Computed values

Calculations on the reaction CH3CH* + O* → CH2CH* + OH* on Mo(111) with rev-vdW-DF2 (remark: this method missed its lab check) yield a transition-state energy relative to the separately adsorbed reactants of 0.97 eV.
With optB88-vdW//rev-vdW-DF2, we obtain for EtCp* + O* → cyclo[C(CHCH$_3$)CHCHCHCH]* + OH* on Ni(111) (remark: the same calculation in rev-vdW-DF2 missed its lab check; the barrier may be too low, as DFT didn't follow the whole path) a transition-state energy relative to the separately adsorbed reactants of 0.98 eV.
With rev-vdW-DF2, we obtain for the reaction Rh(C2H4)2(acac)* + O* → Rh(CH3C(O)CHC(CH2)O)(C2H4)2* + OH* on Rh(211) (acac: acetylacetonate) (remark: this method missed its lab check) a transition-state energy relative to the separately adsorbed reactants of 0.90 eV.
With optB88-vdW//rev-vdW-DF2, we obtain for the reaction CH3C(C)CHC(CH2)CH3* + O* → CH3C(C)CHC(CH)CH3* + OH* on Ru(0001) (remark: the same calculation in rev-vdW-DF2 missed its lab check) a transition-state energy relative to the separately adsorbed reactants of 1.54 eV.
With optB88-vdW//rev-vdW-DF2, we obtain for MoBr$_2$* + H* → MoBr* + HBr* on the Mo/N-terminated β-Mo$_2$N(001) surface (remark: the same calculation in rev-vdW-DF2 missed its lab check; the program warned about an electronic state; only an estimate, as no saddle converged) a transition-state energy relative to the separately adsorbed reactants of 2.51 eV.
With optB88-vdW//rev-vdW-DF2, we obtain for the surface reaction MoCl$_5$(ads) + SiCl$_3$(ads) → MoCl$_4$(ads) + SiCl$_4$(ads) on Si-terminated tetragonal MoSi$_2$(112) (remark: the same calculation in rev-vdW-DF2 missed its lab check; a lower path, on which other bonds change too, may exist; further bonds break past the saddle) a transition-state energy relative to the separately adsorbed reactants of 1.41 eV.
Calculations on the surface reaction RuHCl(CO)$_3$* + H* → RuCl(CO)$_3$* + H$_2$* on the Al-terminated RuAl(100) surface with rev-vdW-DF2 (remark: this method missed its lab check) yield a transition-state energy relative to the separately adsorbed reactants of 1.09 eV.
Calculations on the reaction TaCp(CO)4* + H* → Ta(CO)4* + CpH* on Al-terminated Al3Ta(110) with rev-vdW-DF2 (remark: this method missed its lab check; the surface itself rearranges; only an estimate, as no saddle converged) yield a transition-state energy relative to the separately adsorbed reactants of 1.92 eV.
With r2SCAN+rVV10//rev-vdW-DF2, we obtain for the reaction cyclo[C(O)CHCHCHCHCHCHCH]* + O* → cyclo[C(O)CCHCHCHCHCHCH]* + OH* on Cu(111) (remark: the same calculation in rev-vdW-DF2 missed its lab check) a transition-state energy relative to the separately adsorbed reactants of 1.31 eV.
Calculations on the surface step HCOOH* + F* → HCOO* + HF* on the (110) face of tungsten with r2SCAN+rVV10//rev-vdW-DF2 (remark: the same calculation in rev-vdW-DF2 missed its lab check; the top lies below the separated reactants or products) yield a transition-state energy relative to the separately adsorbed reactants of 0.35 eV.
With rev-vdW-DF2, we obtain for the elementary step Al(CH$_3$)$_2$Cl$_2$* + Ti(CH$_3$)Cl$_2$* → Ti(CH$_3$)$_2$Cl$_2$* + Al(CH$_3$)Cl$_2$* on Al-terminated Al$_3$Ti(110) (remark: this method missed its lab check; close to its periodic image, so may depend on the cell's size; only an estimate, as no saddle converged) a transition-state energy relative to the separately adsorbed reactants of 0.73 eV.
With RPBE//rev-vdW-DF2, we obtain for the reaction HCl* + O* → OH* + Cl* on Si-terminated C49-TiSi2(021) (axes a < c < b) a transition-state energy relative to the separately adsorbed reactants of 0.08 eV.